amorphous InGaZnO4 of low density (4.75 g/cm³), O atom (neighbours Ga at 1.82 Å (which has 3 O), Ga at 1.89 Å (4 O), In at 2.22 Å (5 O); 2.98 Å from the defect) at an O vacancy (charge +2; the missing O was bonded to 1 Ga and 2 Zn; nearest metals Ga at 2.5 Å, Zn at 2.8 Å, Zn at 2.9 Å, In at 3.0 Å and Ga at 3.7 Å); DFT (r2SCAN) (remark: such values missed their lab check; a learned potential made the glass); nuclear quadrupole coupling constant C_Q of ¹⁷O 5.28 MHz; asymmetry parameter η of the electric field gradient tensor 0.27